Computed values

Formula & Symmetry & Case & Theory & Result \\
\hline
trigonal NiPd4(0001) & P-3m1 & - & r2SCAN meta-GGA & surface energy 1.4 J/m² \\
tetragonal Ta2Au2Ge & I4/mmm & - & r2SCAN meta-GGA & energy of formation -0.1 eV per atom \\
monoclinic Sr3Co2O5(OH)2·2H2O & C2 & - & r2SCAN+U+rVV10 & shear modulus 28 GPa; Young's modulus 73 GPa \\
rhombohedral NaMnTe2 & R-3m & - & r2SCAN meta-GGA & net moment 1.0 μB per atom \\
orthorhombic Sr2Sc2O5 & Pbcm & - & r2SCAN meta-GGA & net moment 0.0 μB per atom \\
orthorhombic Mo7C2 & Pmma & treated as non-magnetic & r2SCAN meta-GGA & energy of formation 0.0 eV per atom \\
hexagonal MgBeO2 & P63mc & - & r2SCAN meta-GGA & volume 9 Å³ per atom \\
AgCuFeAlTe4 & Pmm2 & - & HSE06 hybrid DFT & calculated least direct gap 0.89 eV; calculated band gap with spin-orbit coupling 0.82 eV \\